rVV10 gives GePtS2Se2 (P2/m) an atomic volume of 21 Å^3/atom.
LAK predicts that zinc-blende AlP (uniaxially strained by -1.5% along [001]) has an energy relative to the unstrained structure of 1.485 meV per atom and a uniaxial stress (tension positive) of -1.498 GPa.
PW91 predicts that half-Heusler BiNiY (F-43m) has a bulk modulus B of 81 GPa.
HSE06@PBE predicts that MoSeTe3W (P3m1) (external pressure of 1 GPa) has a calculated Eg^dir of 1.316 eV.